Calculated properties

When Zr₃HfC₂N₂ [#47] is calculated with HSE, the computed band gap is 0.00 eV.